Computed values

Compound; System; Theory; Remark; Result
aqueous hydrolysis of the silicon–nitrogen bond by H2O in silicon nitride modeled as the Si(NH2)(OH)2-NHSiH3 cluster; 3 further explicit waters, in pure water, associative path; LC-ωPBE-D3(BJ)/SMD//B3LYP-D4; "this method missed its lab check; in ωB97M-V/SMD it lies below a neighboring minimum, so is no barrier from that side"; "relative Gibbs energy of the third transition state (hydrogen transfer, 25 °C, separated reactants = 0) 23.9 kJ mol⁻¹; free energy of the Si–N bond-breaking transition state TS4 relative to the isolated reactants at 25 °C 16.1 kJ mol⁻¹"
Ge–Cl bond cleavage in Ge(OH)3-Cl by HF in aqueous solution; 3 further explicit waters, etchant at 1 mol/L, associative path; DLPNO-CCSD(T)/CBS//B3LYP-D4 plus ωB97M-V/SMD solvation; "this method missed its lab check; in ωB97M-V/SMD it lies below a neighboring minimum, so is no barrier from that side"; Gibbs free energy of TS3 (Ge-Cl bond cleavage and H transfer) relative to the separated reactants at 25 °C 32.7 kJ mol⁻¹